Calculated properties

| formula | symmetry | system | theory | remark | ΔE$_{sub}$ [eV] |
|---|---|---|---|---|---|
| Pb$_{3}$O$_{4}$ | Pbam | lithium on the lead site (site 1 of 2), 1 in 12 | DFT (r2SCAN) | doubtful | 2.63 |
| RbCl | R3m | selenium on the chlorine site (site 2 of 2), 1 in 14 | hybrid DFT (HSE06) | - | 3.18 |
| Ni2GaGeO6 | R3 | Al substituting for Ga, 1 in 4 | hybrid DFT (HSE06) | doubtful: it includes the strain energy of another functional's geometry | -3.14 |
| AgCu2TiS4 | I-42m | Br substituting for S, 1 in 16 | DFT (PBEsol) | - | -0.60 |